Compound  Space group  System  Method  Remark  Result
SrKCO3F  P-6m2  -0.75% uniaxial strain along [0001]  PBEsol  doubtful  directional harmonic mean hole mass ⟨1/m_h*⟩⁻¹ 1.808 mₑ
MnTe (manganese monotelluride)  P63/mmc  +4.5% shear strain between [11-20] and [0001]  PBEsol  -  mean nearest-neighbour (NN) spacing 2.733 Å; distance from manganese to the closest atom in its first coordination shell 2.733 Å; longest Mn–X distance (X = first-shell neighbor) 3.121 Å